Calculated properties

| Compound | Symmetry | Method | Computed largest Eg near the Fermi energy [eV] | Computed electronic gap between occupied and empty levels [eV] |
|---|---|---|---|---|
| Ge2As2Te5 | P-3m1 | CAM-B3LYP | 2.405 | 2.405 |